Simulation summary

Compound	Case	Theory	Remark	Reverse activation energy relative to the separately adsorbed products [eV]
reaction HI* → H* + I* on Mo(110) precovered with 2.3 acac per nm²	1.75 nm² cell, acac: acetylacetonate	r²SCAN+rVV10//rev-vdW-DF2	the same calculation in rev-vdW-DF2 missed its lab check on clean surfaces' barriers; the layer rearranges into a higher form than its reference, and a lower one may exist; the layer has a lower arrangement that the search missed; the saddle is mainly another motion than the bond's breaking	3.39